DFT results

InSe (I4/mcm), -3% uniaxial strain along [001] by r²SCAN -> energy difference ΔE with respect to the unstrained lattice 5.415 meV/atom, uniaxial tensile stress (negative in compression) -2.019 GPa